Calculated properties

| Formula | Space group | Functional | Result | experimental value |
|---|---|---|---|---|
| Mg5CuAg3 | P-31m | DFT-r2SCAN | density ρ 5.28 g/cm³; energy above the convex hull of competing phases 31 meV per atom; cohesive energy per atom 2.48 eV/atom; density of states at the Fermi energy 0.27 per eV per atom | - |
| rhombohedral GaLaO$_3$ | - | an optimally tuned hybrid with spin-orbit coupling | calculated band gap 6.00 eV | GaLaO3 (orthorhombic perovskite, Pnma): band gap = 4.4 eV |
| tetragonal RbLiS (rubidium lithium sulfide) | P4/nmm | DFT-r2SCAN | calculated E$_g$^dir 3.49 eV | - |
| Sr3GaN3 | P63/m | DFT-HSE06 | calculated band gap 1.44 eV | - |